Computed values

- rhombohedral indium gallium zinc oxide (ZnInGaO₄) (space group R3m, rhombohedral), O vacancy, ordered crystal model, uncharged defect, O site in a 1 Ga/3 Zn coordination shell: r2SCAN + T-matrix (remark: not checked against measurements; the real, disordered material conducts heat much less well; a lower structure may have been missed; this charge state may not be the stable one) ν_res for phonon scattering 2.0 THz